Computed values

HSE06 (partly with r²SCAN force constants) + T-matrix and Boltzmann transport predicts that N on Si's site in diamond cubic Si [Fd-3m] (charge -1, N relaxed off the site, no free-carrier scattering) (remark: the same calculation in r2SCAN missed its lab check on dopants that give free carriers; from a small supercell, whose images affect the defect strongly) has a phonon thermal conductivity at 300 K and a defect density of 1 × 10¹⁷ cm⁻³ of 173 W/m-K, a κph (T = 300 K, n_def = 1 × 10¹⁸ cm⁻³) of 168 W/m-K, a lattice thermal conductivity κl (300 K, 1e19 defects/cm³) of 138 W/m-K and a κph (T = 300 K, N_def = 1 × 10²⁰ cm⁻³) of 72.8 W/m-K.
r²SCAN + T-matrix and Boltzmann transport gives a tungsten-for-silicon substitution (W_Si) in 4H-silicon carbide [P63mc] (polytype 4H, quasicubic silicon site, charge-neutral with 2 unpaired electrons, 1×10^20 defects per cm³) (remark: this method missed its lab check; leaves out scattering by the defect's spin or reorientation) a phonon thermal conductivity normal to the c-axis at 300 K of 142 W/m-K and a lattice thermal conductivity along the c axis at 300 K of 122 W/m-K.
PBEsol (partly with r²SCAN force constants) + T-matrix and Boltzmann transport gives a titanium-for-aluminum substitution (Ti_Al) in w-aluminum nitride (direction-averaged, q = +1, n_def = 1e20 cm⁻³, carrier-phonon scattering not included) (remark: the same calculation in r2SCAN missed its lab check on dopants that give free carriers; the defect's scattering is probably a little low) a kL (T = 300 K, boundary scattering length 20 nm) of 31.2 W/m-K, a kL (T = 300 K, boundary scattering length 100 nm) of 72.6 W/m-K and a kL (T = 300 K, boundary scattering length 1000 nm) of 137 W/m-K.
r²SCAN + T-matrix and Boltzmann transport predicts that an arsenic-for-oxygen substitution (As_O) in α-aluminum oxide [R-3c] (orientationally averaged, 1×10²⁰ cm⁻³ defects in the +5 charge state, As displaced on relaxation into an interstitial–vacancy-like pair, without phonon–carrier scattering) (remark: this method missed its lab check on dopants that give free carriers) has a lattice thermal conductivity κL at 300 K in the mass-only approximation for defect scattering of 32.9 W/m-K.
r²SCAN + T-matrix and Boltzmann transport gives a gold-for-indium substitution (Au_In) in indium gallium zinc oxide [R3m] (ordered cell, defect charge +2, defect density 1e20 cm⁻³, scattering by free carriers not included) (remark: this method missed its lab check on dopants that give free carriers; the defect's scattering is probably a little low; the change in the bonds probably reaches beyond the atoms calculated; the real, disordered material conducts heat much less well) a phonon thermal conductivity normal to the c-axis at 300 K of 22.8 W/m-K and a lattice thermal conductivity along the c axis at 300 K of 17.4 W/m-K.
r²SCAN + T-matrix and Boltzmann transport predicts that a silicon-for-gallium substitution (Si_Ga) in cubic gallium(III) arsenide (q = +1, without phonon-carrier scattering) (remark: this method missed its lab check on dopants that give free carriers; the defect's scattering is probably a little low) has a phonon thermal conductivity at 300 K and a defect density of 1 × 10¹⁷ cm⁻³ of 42.6 W/m-K, a κph (T = 300 K, n_def = 1 × 10¹⁸ cm⁻³) of 42.4 W/m-K, a lattice thermal conductivity κl (300 K, 1e19 defects/cm³) of 41.3 W/m-K, a κph (T = 300 K, N_def = 1 × 10²⁰ cm⁻³) of 34.8 W/m-K and a phonon thermal conductivity at 300 K and a defect density of 1 × 10²¹ cm⁻³ of 20.5 W/m-K.
HSE06 (partly with r²SCAN force constants) + T-matrix and Boltzmann transport gives a zirconium-for-boron substitution (Zr_B) in cubic boron arsenide (Zr relaxes away from the ideal site, net defect charge +1, phonon scattering by carriers not included) (remark: the same calculation in r2SCAN missed its lab check on dopants that give free carriers; from a small supercell, whose images affect the defect strongly) a phonon thermal conductivity at 300 K and a defect density of 1 × 10¹⁷ cm⁻³ of 1560 W/m-K, a κph (T = 300 K, n_def = 1 × 10¹⁸ cm⁻³) of 1150 W/m-K, a lattice thermal conductivity κl (300 K, 1e19 defects/cm³) of 393 W/m-K and a κph (T = 300 K, N_def = 1 × 10²⁰ cm⁻³) of 104 W/m-K.
HSE06 (partly with r²SCAN force constants) + T-matrix and Boltzmann transport gives Ti on C's site in C [Fd-3m] (neutral) (remark: the same calculation in r2SCAN missed its lab check; rough, as it's largely extrapolated to long waves; from a small supercell, whose images affect the defect strongly) a phonon thermal conductivity at 300 K and a defect density of 1 × 10²¹ cm⁻³ of 213 W/m-K.
HSE06 (partly with r²SCAN force constants) + T-matrix and Boltzmann transport gives a magnesium-for-gallium substitution (Mg_Ga) in zinc-blende gallium antimonide (defect charge -1, concentration 1e20 cm⁻³, carrier-phonon scattering not included) (remark: the same calculation in r2SCAN missed its lab check on dopants that give free carriers; the defect's scattering is probably a little low) a kL (T = 300 K, boundary scattering length 20 nm) of 4.08 W/m-K, a kL (T = 300 K, boundary scattering length 100 nm) of 8.58 W/m-K and a kL (T = 300 K, boundary scattering length 1000 nm) of 16.4 W/m-K.
r²SCAN + T-matrix and Boltzmann transport gives a lanthanum-for-gallium substitution (La_Ga) in beta-gallium(III) oxide (oct. Ga site, uncharged, defect conc. 1E20/cm³, cell edges a > c > b) (remark: this method missed its lab check) a lattice thermal conductivity along the a axis at 300 K of 9.92 W/m-K, a κL along b at 300 K of 15.9 W/m-K and a lattice thermal conductivity κL along c* at 300 K of 12.2 W/m-K.
r²SCAN + T-matrix and Boltzmann transport gives Na on Si's site in β-Si3N4 [P63/m] (charge -3, no free-carrier scattering, 1e20 defects/cm³) (remark: this method missed its lab check on dopants that give free carriers; the defect's scattering is probably a little low; this method makes the pure crystal's conductivity far too high) a phonon thermal conductivity normal to the c-axis at 300 K of 51.9 W/m-K and a lattice thermal conductivity along the c axis at 300 K of 91.9 W/m-K.
PBEsol (partly with r²SCAN force constants) + T-matrix and Boltzmann transport predicts that the aluminum interstitial (Al_i) in bixbyite indium(III) oxide [Ia-3] (q = +3, without phonon-carrier scattering) (remark: the same calculation in r2SCAN missed its lab check on dopants that give free carriers; the defect's scattering is probably a little low; rough, as it's largely extrapolated to long waves) has a phonon thermal conductivity at 300 K and a defect density of 1 × 10²¹ cm⁻³ of 4.13 W/m-K.
PBEsol (partly with r²SCAN force constants) + T-matrix and Boltzmann transport predicts that a lead-for-indium substitution (Pb_In) in cubic indium(III) phosphide [F-43m] (q = +1, without phonon-carrier scattering) (remark: the same calculation in r2SCAN missed its lab check on dopants that give free carriers; the defect's scattering is probably a little low) has a phonon thermal conductivity at 300 K and a defect density of 1 × 10¹⁷ cm⁻³ of 51.0 W/m-K, a κph (T = 300 K, n_def = 1 × 10¹⁸ cm⁻³) of 49.5 W/m-K, a lattice thermal conductivity κl (300 K, 1e19 defects/cm³) of 41.5 W/m-K, a κph (T = 300 K, N_def = 1 × 10²⁰ cm⁻³) of 24.7 W/m-K and a phonon thermal conductivity at 300 K and a defect density of 1 × 10²¹ cm⁻³ of 11.2 W/m-K.
PBEsol (partly with r²SCAN force constants) + T-matrix and Boltzmann transport predicts that a sodium-for-gallium substitution (Na_Ga) in wurtzite gallium(III) nitride [P63mc] (direction-averaged, q = -2, n_def = 1e20 cm⁻³, carrier-phonon scattering not included) (remark: the same calculation in r2SCAN missed its lab check on dopants that give free carriers; the defect's scattering is probably a little low) has a kL (T = 300 K, boundary scattering length 20 nm) of 17.0 W/m-K, a kL (T = 300 K, boundary scattering length 100 nm) of 39.7 W/m-K and a kL (T = 300 K, boundary scattering length 1000 nm) of 75.6 W/m-K.
PBEsol (partly with r²SCAN force constants) + T-matrix and Boltzmann transport gives the nickel interstitial (Ni_i) in baddeleyite-type hafnia (direction-averaged, q = +2, n_def = 1e20 cm⁻³, carrier-phonon scattering not included) (remark: the same calculation in r2SCAN missed its lab check on dopants that give free carriers; the defect's scattering is probably a little low; the host's anharmonic force constants fit less well than usual) a κ_lat at 300 K with defect-induced IFC changes alone (defect mass set to zero) of 11.4 W/m-K.
PBEsol (partly with r²SCAN force constants) + T-matrix and Boltzmann transport gives a copper atom occupying a boron lattice site in zinc-blende BN (charge -2, no free-carrier scattering, 1e20 defects/cm³) (remark: the same calculation in r2SCAN missed its lab check on dopants that give free carriers; the defect's scattering is probably a little low; from a small supercell, whose images affect the defect strongly) a kL (T = 300 K, boundary scattering length 20 nm) of 55.5 W/m-K, a kL (T = 300 K, boundary scattering length 100 nm) of 132 W/m-K and a kL (T = 300 K, boundary scattering length 1000 nm) of 224 W/m-K.